DD-r²SCAN predicts that the point defect Mo_{Ge} in argutite (germanium dioxide) (lowest-energy structure taken separately for each charge) (remark: the supercell may bias an open shell's anisotropy; not checked against measurements) has a slope of the formation energy with tensile biaxial strain in the (001) plane (charge +1, Fermi level at the valence band top) of -61 meV/% and a slope of the formation energy with tensile strain under uniaxial stress along [100] (charge +1, Fermi level at the valence band top) of -16 meV/%.

r2SCAN meta-GGA gives the point defect Pd_{Ga} in monoclinic gallium oxide (lowest-energy structure taken separately for each charge) (remark: the supercell may bias an open shell's anisotropy; not checked against measurements) a slope of the formation energy with tensile biaxial strain in the (001) plane (charge 0) of -79 meV/% and a slope of the formation energy with tensile strain under uniaxial stress along [100] (charge 0) of 7 meV/%.

HSE06 hybrid DFT gives the W_{In}–v_{Zn} pair in IGZO (InGaZnO4) (P2/m) (ordered cation arrangement, most stable geometry at each charge q) (remark: the supercell may bias an open shell's anisotropy; not checked against measurements) a slope of the formation energy with tensile biaxial strain in the (001) plane (charge 0) of -3 meV/% and a slope of the formation energy with tensile strain under uniaxial stress along [100] (charge 0) of -46 meV/%.

DD-r²SCAN predicts that the Al_{Sn}–v_{O} pair in cassiterite (tin dioxide) (lowest-energy structure taken separately for each charge) (remark: the supercell may bias an open shell's anisotropy; not checked against measurements) has a slope of the formation energy with tensile biaxial strain in the (001) plane (charge +2, Fermi level at the valence band top) of 92 meV/%, a slope of the formation energy with tensile strain under uniaxial stress along [100] (charge +2, Fermi level at the valence band top, minimum over orientations) of 16 meV/% and a slope of the formation energy with tensile strain under uniaxial stress along [100] (charge +2, Fermi level at the valence band top, maximum over orientations) of 20 meV/%.

HSE06 hybrid DFT predicts that Mn on Y's site in cubic Y2O3 (Ia-3) (in its lowest form at each charge) (remark: the supercell may bias an open shell's anisotropy; not checked against measurements) has a slope of the formation energy with tensile biaxial strain in the (001) plane (charge 0, minimum over orientations) of 49 meV/%, a slope of the formation energy with tensile biaxial strain in the (001) plane (charge 0, maximum over orientations) of 142 meV/%, a slope of the formation energy with tensile strain under uniaxial stress along [110] (charge 0, minimum over orientations) of 5 meV/% and a slope of the formation energy with tensile strain under uniaxial stress along [110] (charge 0, maximum over orientations) of 109 meV/%.

DD-r²SCAN gives the point defect Ir_{Hf} in monoclinic hafnium oxide (lowest-energy structure taken separately for each charge) (remark: the supercell may bias an open shell's anisotropy; not checked against measurements) a slope of the formation energy with tensile biaxial strain in the (001) plane (charge 0) of 92 meV/% and a slope of the formation energy with tensile strain under uniaxial stress along [100] (charge 0) of -7 meV/%.

r2SCAN meta-GGA gives the point defect Fe_{Al} in sapphire (alumina) (lowest-energy structure taken separately for each charge) (remark: the supercell may bias an open shell's anisotropy; not checked against measurements) a slope of the formation energy with tensile biaxial strain in the (001) plane (charge -1, Fermi level at the valence band top) of -265 meV/%, a slope of the formation energy with tensile strain under uniaxial stress along [100] (charge -1, Fermi level at the valence band top, minimum over orientations) of -99 meV/% and a slope of the formation energy with tensile strain under uniaxial stress along [100] (charge -1, Fermi level at the valence band top, maximum over orientations) of -84 meV/%.

DD-r²SCAN predicts that the point defect Hf_{Si} in beta-silicon nitride (lowest-energy structure taken separately for each charge) (remark: the supercell may bias an open shell's anisotropy; not checked against measurements) has a slope of the formation energy with tensile biaxial strain in the (001) plane (charge -1, Fermi level at the valence band top) of -280 meV/%, a slope of the formation energy with tensile strain under uniaxial stress along [100] (charge -1, Fermi level at the valence band top, minimum over orientations) of -173 meV/% and a slope of the formation energy with tensile strain under uniaxial stress along [100] (charge -1, Fermi level at the valence band top, maximum over orientations) of -26 meV/%.

HSE06 hybrid DFT predicts that the point defect Cu_{Al} in rhombohedral perovskite lanthanum aluminate (lowest-energy structure taken separately for each charge) (remark: rough, as the host's stress is far from linear; the supercell may bias an open shell's anisotropy; not checked against measurements) has a slope of the formation energy with tensile biaxial strain in the (001) plane (charge -1, Fermi level at the valence band top) of -180 meV/%, a slope of the formation energy with tensile strain under uniaxial stress along [100] (charge -1, Fermi level at the valence band top, minimum over orientations) of -52 meV/% and a slope of the formation energy with tensile strain under uniaxial stress along [100] (charge -1, Fermi level at the valence band top, maximum over orientations) of -32 meV/%.

DD-r²SCAN gives Cr on Mg's site in MgO (Fm-3m) (in its lowest form at each charge) (remark: the supercell may bias an open shell's anisotropy; not checked against measurements) a slope of the formation energy with tensile biaxial strain in the (001) plane (charge 0, minimum over orientations) of -87 meV/%, a slope of the formation energy with tensile biaxial strain in the (001) plane (charge 0, maximum over orientations) of 21 meV/%, a slope of the formation energy with tensile strain under uniaxial stress along [110] (charge 0, minimum over orientations) of -41 meV/% and a slope of the formation energy with tensile strain under uniaxial stress along [110] (charge 0, maximum over orientations) of 10 meV/%.

r2SCAN meta-GGA gives the point defect Ti_{Hf} in ordered Hf0.5Zr0.5O2 (Pc) (alloy with ordered site occupancies, energetically preferred defect structure taken separately for each charge) (remark: the supercell may bias an open shell's anisotropy; not checked against measurements) a slope of the formation energy with tensile biaxial strain in the (001) plane (charge -2, Fermi level at the valence band top) of -27 meV/% and a slope of the formation energy with tensile strain under uniaxial stress along [100] (charge -2, Fermi level at the valence band top) of 41 meV/%.

r2SCAN meta-GGA gives the point defect Ni_{Zr} in monoclinic zirconia (lowest-energy structure taken separately for each charge) (remark: the supercell may bias an open shell's anisotropy; not checked against measurements) a slope of the formation energy with tensile biaxial strain in the (001) plane (charge -2, Fermi level at the valence band top) of -21 meV/% and a slope of the formation energy with tensile strain under uniaxial stress along [100] (charge -2, Fermi level at the valence band top) of -82 meV/%.

DD-r²SCAN gives B on Si's site next to interstitial Cu in α-quartz SiO2 (P3221) (in its lowest form at each charge) (remark: the supercell may bias an open shell's anisotropy; not checked against measurements) a slope of the formation energy with tensile biaxial strain in the (001) plane (charge +1, Fermi level at the valence band top) of 16 meV/%, a slope of the formation energy with tensile strain under uniaxial stress along [100] (charge +1, Fermi level at the valence band top, minimum over orientations) of -17 meV/% and a slope of the formation energy with tensile strain under uniaxial stress along [100] (charge +1, Fermi level at the valence band top, maximum over orientations) of 28 meV/%.

HSE06 hybrid DFT predicts that the Si_{In}–O_{i} pair in c-indium oxide (lowest-energy structure taken separately for each charge) (remark: the supercell may bias an open shell's anisotropy; not checked against measurements) has a slope of the formation energy with tensile biaxial strain in the (001) plane (charge +2, Fermi level at the valence band top, minimum over orientations) of -2 meV/%, a slope of the formation energy with tensile biaxial strain in the (001) plane (charge +2, Fermi level at the valence band top, maximum over orientations) of 65 meV/%, a slope of the formation energy with tensile strain under uniaxial stress along [110] (charge +2, Fermi level at the valence band top, minimum over orientations) of -88 meV/% and a slope of the formation energy with tensile strain under uniaxial stress along [110] (charge +2, Fermi level at the valence band top, maximum over orientations) of 98 meV/%.

DD-r²SCAN gives the point defect Ti_{Si} in disilicon dinitride oxide (Si2N2O) (Cmc21) (lowest-energy structure taken separately for each charge) (remark: the supercell may bias an open shell's anisotropy; not checked against measurements) a slope of the formation energy with tensile biaxial strain in the (001) plane (charge -1, Fermi level at the valence band top) of -237 meV/% and a slope of the formation energy with tensile strain under uniaxial stress along [100] (charge -1, Fermi level at the valence band top) of -139 meV/%.

r2SCAN meta-GGA predicts that interstitial F next to interstitial H in CaF2 (Fm-3m) (in its lowest form at each charge) (remark: the supercell may bias an open shell's anisotropy; not checked against measurements) has a slope of the formation energy with tensile biaxial strain in the (001) plane (charge +1, Fermi level at the valence band top, minimum over orientations) of -126 meV/%, a slope of the formation energy with tensile biaxial strain in the (001) plane (charge +1, Fermi level at the valence band top, maximum over orientations) of -101 meV/%, a slope of the formation energy with tensile strain under uniaxial stress along [110] (charge +1, Fermi level at the valence band top, minimum over orientations) of -74 meV/% and a slope of the formation energy with tensile strain under uniaxial stress along [110] (charge +1, Fermi level at the valence band top, maximum over orientations) of 8 meV/%.

DD-r²SCAN gives the Cl_{O}–H_{i} pair in cuprous oxide (Cu2O) (Pn-3m) (lowest-energy structure taken separately for each charge) (remark: the supercell may bias an open shell's anisotropy; not checked against measurements) a slope of the formation energy with tensile biaxial strain in the (001) plane (charge -1, Fermi level at the valence band top, minimum over orientations) of -1 meV/%, a slope of the formation energy with tensile biaxial strain in the (001) plane (charge -1, Fermi level at the valence band top, maximum over orientations) of 16 meV/%, a slope of the formation energy with tensile strain under uniaxial stress along [110] (charge -1, Fermi level at the valence band top, minimum over orientations) of -47 meV/% and a slope of the formation energy with tensile strain under uniaxial stress along [110] (charge -1, Fermi level at the valence band top, maximum over orientations) of 56 meV/%.

DD-r²SCAN predicts that the N_{Ge}–H_{i} pair in diamond-cubic germanium (lowest-energy structure taken separately for each charge) (remark: unreliable, as a carrier is only weakly bound) has a slope of the formation energy with tensile biaxial strain in the (001) plane (charge -1, Fermi level at the valence band top) of 31 meV/%, a slope of the formation energy with tensile strain under uniaxial stress along [110] (charge -1, Fermi level at the valence band top, minimum over orientations) of -21 meV/% and a slope of the formation energy with tensile strain under uniaxial stress along [110] (charge -1, Fermi level at the valence band top, maximum over orientations) of 52 meV/%.

DD-r²SCAN gives the point defect Ni_{Ti} in anatase titanium dioxide (I41/amd) (lowest-energy structure taken separately for each charge) (remark: the supercell may bias an open shell's anisotropy; not checked against measurements) a slope of the formation energy with tensile biaxial strain in the (001) plane (charge -1, Fermi level at the valence band top) of -109 meV/% and a slope of the formation energy with tensile strain under uniaxial stress along [100] (charge -1, Fermi level at the valence band top) of -44 meV/%.

r2SCAN meta-GGA gives the point defect Ti_{Hf} in hafnium silicate (HfSiO4) (I41/amd) (lowest-energy structure taken separately for each charge) (remark: the supercell may bias an open shell's anisotropy; not checked against measurements) a slope of the formation energy with tensile biaxial strain in the (001) plane (charge -2, Fermi level at the valence band top) of -88 meV/%, a slope of the formation energy with tensile strain under uniaxial stress along [100] (charge -2, Fermi level at the valence band top, minimum over orientations) of -59 meV/% and a slope of the formation energy with tensile strain under uniaxial stress along [100] (charge -2, Fermi level at the valence band top, maximum over orientations) of -24 meV/%.